r²SCAN predicts that the (100) surface of Ag2InGaSe2Te2 (C2) (9.3 Å slab) (remark: doubtful: the cells may differ in a second way, such as a distortion that only some of them made, so their differences needn't come from the stated change) has an electron affinity of 3.83 eV. GGA-PBEsol predicts that the (010) surface of FeCo6Ga5 (Cmmm) (6.0 Å slab) has a mean distance to the nearest neighbour of 2.417 Å, a distance between the film's outermost nuclei of 4.353 Å and a shortest distance between two atoms of 2.376 Å. TM predicts that Ta3Mo2Fe (P4/mmm) has a net moment of 0.12 μB/atom. HSE gives iridium incorporated on the platinum sublattice (4-fold site) in Ba2Pt3AuGa4 (P-4m2) (substitution level 1/12) a density of states within about 0.4 eV of the Fermi level of 0.460 states/eV per atom.